optB88-vdW predicts that AlCu3 (space group No. 166) has a density of states within about 0.4 eV of the Fermi energy of 0.297 states/eV per atom.
GGA-PBEsol gives Hf3ZrGe4Sb4 (space group I4mm) (at 2 GPa) a density of states within about 0.4 eV of the Fermi energy of 0.332 states/eV per atom.
r²SCAN gives Ti2WC2Si (space group No. 187) a density of states within about 0.4 eV of the Fermi energy of 0.371 states/eV per atom.
r²SCAN gives Mg2B3 (space group C2/m) a density of states within about 0.4 eV of the Fermi energy of 0.388 states/eV per atom and a highest zone-center phonon frequency of the computed cell of 1340 1/cm.
r²SCAN gives TiGa2 (space group No. 65) (remark: doubtful: the cells may differ in a second way, such as a distortion that only some of them made, so their differences needn't come from the stated change) a density of states within about 0.4 eV of the Fermi energy of 0.607 states/eV per atom and a highest zone-center phonon frequency of the computed cell of 279.1 1/cm.
OFR2 predicts that WTiSe3Te (space group No. 156) has a density of states within about 0.4 eV of the Fermi energy of 0.396 states/eV per atom.
r²SCAN predicts that LaBi2As (space group No. 12) has a density of states within about 0.4 eV of the Fermi energy of 0.567 states/eV per atom and a highest zone-center phonon frequency of the computed cell of 108.5 1/cm.
r²SCAN+rVV10 predicts that MnNi2CuN (space group No. 123) (remark: not the ground state) has a density of states within about 0.4 eV of the Fermi energy of 0.551 states/eV per atom, a spin polarization P close to the Fermi level of -23.16 % and a maximum local spin moment of 3.310 μB.